According to GGA-PBE, ZnSnO3 (R32) has an electron effective mass of 0.17 m_e.
According to r2SCAN+rVV10, WMo3Se2Te6 (P3m1) (-2.4% biaxial strain in the (0001) plane) has an electron effective mass of 0.70 m_e.
According to PW91, ordered Si₀.₅Ge₀.₅ (#166) (biaxial ε∥ = -0.75%, (0001) plane) has an electron effective mass of 0.27 m_e.
At the GGA-PBEsol level, a 2D sheet of ordered GaTe₀.₂₅Se₀.₂₅S₀.₅ shows an electron effective mass of 0.19 m_e.
At the GGA-PBEsol level, Lu₂YLaO₆ (#6) ([100] axis strained uniaxially by -2%) shows an electron effective mass of 0.61 m_e.
At the GGA-PBE level, SnGeSi₄ (#44) shows an electron effective mass of 0.29 m_e.
At the GGA-PBEsol level, ordered Ba₀.₇₅Sr₀.₂₅Te (#221) ([110] axis strained uniaxially by -2%) shows an electron effective mass of 0.35 m_e.
At the GFN1-xTB (tight binding) level, titanium trisulfide (#11) (biaxial ε∥ = +0.75%, (001) plane) shows an electron effective mass of 0.86 m_e.
According to r2SCAN meta-GGA, calcium titanate (#221) (keeping the PbTiO₃ lattice) has an electron effective mass of 0.62 m_e.
At the GLLB-SC level, half-Heusler FeTaSb ([110] axis strained uniaxially by -3%) (remark: doubtful) shows an electron effective mass of 0.37 m_e.
At the PBE+D3(BJ) level, antimony sulfobromide (#62) (under biaxial strain of +2.4% in the (100) plane, other dimensions fixed) (remark: doubtful: the k-points may have missed a band edge, or a crossing of bands) shows an electron effective mass of 0.41 m_e.
According to GGA-PBE, GeSi₂N₄ (#6) (biaxial ε∥ = -0.75%, (010) plane) has an electron effective mass of 0.41 m_e.
At the GGA-PBEsol level, Zn₃Cd₂MgSe₆ (#157) (+2.4% axial strain along [11̄00] at fixed cross-section) shows an electron effective mass of 0.10 m_e.
According to GGA-PBEsol, ordered Mg₀.₅Cd₀.₂₅Zn₀.₂₅Se (#6) has an electron effective mass of 0.12 m_e.
According to DFT-LDA, ZrSi₂GeO₈ (#2) has an electron effective mass of 0.57 m_e.
According to MS2, ordered Al₀.₅Ga₀.₅P (#156) has an electron effective mass of 0.29 m_e.
According to GGA-PBEsol, AlB₅N₆ (#146) (2 GPa) has an electron effective mass of 0.45 m_e.
According to DFT-LDA, AlBN2 (Pmc21) (+2% uniaxial strain along [100]) has an electron effective mass of 0.67 m_e.
At the DFT-LDA level, a 2D sheet of PtSnS₄ (+3% uniaxial strain along the shortest lattice vector) shows an electron effective mass of 0.51 m_e.
According to r2SCAN meta-GGA, TlCsIBr (#123) has an electron effective mass of 0.49 m_e.
At the GGA-PBE level, NbBiC₂ (#186) shows an electron effective mass of 0.44 m_e.
According to GFN1-xTB (tight binding), Si5GeN8 (Cc) has an electron effective mass of 1.13 m_e.
At the GFN1-xTB (tight binding) level, Mo₂WS₄Se₂ (#8) ([010] axis strained uniaxially by +0.75%) (remark: doubtful) shows an electron effective mass of 0.92 m_e.
According to r2SCAN+D3(BJ), vacancy-ordered double perovskite cesium hexachlorostannate (#225) ([001] axis strained uniaxially by +0.8%) has an electron effective mass of 0.57 m_e.
At the PBE+D3(BJ) level, rock-salt barium selenide (#225) (1.5 GPa) shows an electron effective mass of 0.39 m_e.
According to GGA-PBE, ordered In₀.₅Ga₀.₅P₀.₇₅As₀.₂₅ (#6) has an electron effective mass of 0.06 m_e.
According to r2SCAN meta-GGA, lithium metathioborate (#156) ([0001] axis strained uniaxially by -2%) (remark: doubtful: the k-points may have missed a band edge, or a crossing of bands) has an electron effective mass of 0.39 m_e.
According to PBE+D3(BJ), ordered ZnSn₀.₅Si₀.₅O₃ (#146) (under biaxial strain of +2.4% in the (0001) plane, other dimensions fixed) has an electron effective mass of 0.23 m_e.
According to GFN1-xTB (tight binding), 14H-silicon carbide (#156) has an electron effective mass of 0.63 m_e. Experimentally, SiC (alpha, wurtzite, P63mc) has an electron mass of 0.6 m_e (300 K).
At the GGA-PBE level, ordered Mg₀.₅Zn₀.₅GeO₂ (#6) shows an electron effective mass of 0.93 m_e.
According to optB88-vdW, GeTi₂O₆ (#21) (remark: doubtful) has an electron effective mass of 1.56 m_e.
According to AM05, GeSi₂O₆ (#5) (under biaxial strain of +1.5% in the (100) plane, other dimensions fixed) has an electron effective mass of 0.56 m_e.